Zr$_4$Hf$_2$CN$_5$ [Pmmm], sulfur substitutional on nitrogen (site 1 of 3), 1 in 20; hybrid DFT (HSE06); density of electronic states g(E) within roughly 0.4 eV on either side of the Fermi level 0.275 states/eV per atom
GaAgSc, film, in (100) orientation,, about 9 Å thick ({11-20} on the underlying hexagonal axes), with Mg for the outermost Ag; DFT (PBEsol); density of electronic states g(E) within roughly 0.2 eV on either side of the Fermi level 0.904 states/eV per atom
Ca4Au3Sb [I4/mmm]; DFT (r2SCAN); cell length a 5.236 Å; c-axis lattice parameter 14.46 Å
CrMo$_4$W$_4$ [Fmmm]; PET-OMat-S (machine-learned potential); formation energy from the elements 0.03 eV/atom
MoSi$_2$O$_6$(001) slab [C2/c], 4.9 Å film; DFT (PBEsol); ionization potential (IP) 4.60 eV
Zr3CuAl3Si2 [P-62m], (10-10) surface, 17.4 Å film; DFT (r2SCAN); mean nearest-neighbour (NN) spacing 2.575 Å; separation of the film's two opposite outermost atomic planes 15.98 Å; closest atom–atom distance 2.485 Å
Zn$_2$AgPd [Fm$\bar{3}$m]; DFT (PBEsol); density of electronic states g(E) within roughly 0.2 eV on either side of the Fermi level 0.303 states/eV per atom; average Fermi velocity 11.63 10⁵ m/s; arithmetic mean of the Voigt and Reuss shear moduli 29.83 GPa; isotropic Young's modulus in the Voigt–Reuss–Hill (VRH) scheme 83.59 GPa; single-crystal elastic constant C11 147.7 GPa; single-crystal elastic constant C12 137.4 GPa
SnCd$_2$K$_2$Rb$_2$Si [Amm2]; SOGGA; θ$_D$ from elastic constants 151.7 K
Mg6GaSn [P4/mmm], neutral Ga-on-Mg antisite (next to 8 Mg and 4 Sn), 32-atom cell, from the pure elements; hybrid DFT (HSE06) (remark: doubtful: it includes the strain energy of another functional's geometry); E$_{form}$ 0.18 eV
CuInSn, (101) film, about 11 Å thick ({111} on the underlying cubic axes), with Bi for the outermost In; DFT (LDA); E$_{vac}$ − E$_F$ 4.35 eV
Pb$_4$Mg$_3$S$_3$Se$_4$ [Cm], chlorine substitutional on selenium (site 4 of 4), 1 in 12; r2SCAN+rVV10; energy of substitution -0.44 eV
Mo$_8$WTa$_3$ [P1], neutral missing tantalum atom (site 2 of 3), 24-atom cell, from the pure elements; DFT (PBEsol); E$_{form}$ 4.26 eV
Co$_3$Nb$_4$ [P6/mmm]; DFT (LDA); density of electronic states g(E) within roughly 0.4 eV on either side of the Fermi level 1.106 states/eV per atom
ZnRuMn$_2$N [P4/mmm]; optB88-vdW; density of electronic states g(E) within roughly 0.4 eV on either side of the Fermi level 0.696 states/eV per atom; highest spin moment of any atom 2.190 μB
Ca2CdAsSb [Cmc21], (100) surface, 8.8 Å film; DFT (PBEsol); surface formation energy 0.84 J/m²
RbLiPbCl6 [P312]; DD-RSH-CAM (remark: doubtful); calculated max. energy gap near E$_F$ 4.635 eV